DFT results

[r2SCAN] amorphous InGaZnO4, O atom (bonded to 2 In and 2 Ga; to 1 In and 2 Ga without the defect; 3.28 Å from the defect) at interstitial H (charge +1; as a hydroxyl; nearest metals In at 2.6 Å, In at 2.7 Å, Ga at 3.0 Å, Ga at 3.0 Å and Zn at 3.4 Å) (remark: not checked against measurements; a learned potential made the glass; without the cell's charged background, about 0.2 eV higher per unit of positive charge; with the core hole its sign may differ): initial-state O 1s binding-energy shift (relative to its element's mean in the defect-free film) = 0.43 eV, initial-state O 1s binding-energy shift (relative to the same atom without the defect) = 0.51 eV